DFT (r2SCAN) gives tetragonal Cs3BeF5 [I4/mcm, No. 140] a nearest-neighbour Be–F distance of 1.56 Å and a nearest-neighbour Cs–F distance of 2.91 Å.